Computed values

r2SCAN run on Zr6AlGe (Fm-3m) finished: incompressibility = 106 GPa
r2SCAN+rVV10 run on PbSnTe2 (Pmc21) finished: incompressibility = 27 GPa
r2SCAN run on BaSr3Te2Se2 (R-3m) finished: incompressibility = 38 GPa
r2SCAN run on Bi3SnTa3WO16 (P-1) finished: incompressibility = 101 GPa
r2SCAN run on LiCdInI4 (Pnma) finished: incompressibility = 15 GPa
r2SCAN run on CaH2 (Fm-3m) finished: incompressibility = 46 GPa
PBEsol run on ScTi5N4 (Fddd) finished: incompressibility = 198 GPa
r2SCAN+rVV10 run on CuIn3Se5 (P1) finished: incompressibility = 38 GPa
r2SCAN+rVV10 run on CuInSiS4 (Cmcm) finished: incompressibility = 85 GPa
r2SCAN run on Ra5Nb10O19 (I4/mmm) finished: incompressibility = 160 GPa
r2SCAN+rVV10 run on KTi4O3N2 (R-3m) finished: incompressibility = 199 GPa
r2SCAN run on YHfNi2 (Amm2) finished: incompressibility = 110 GPa
r2SCAN+U run on LiNiVO4 (P2/c) finished: incompressibility = 137 GPa
r2SCAN run on Sc8N7 (Fm-3m) finished: incompressibility = 190 GPa
r2SCAN run on huttonite (ThSiO4) finished: incompressibility = 164 GPa
r2SCAN+rVV10 run on Ag7Hg4AlSn3MoTe8Se8 (P1) finished: incompressibility = 36 GPa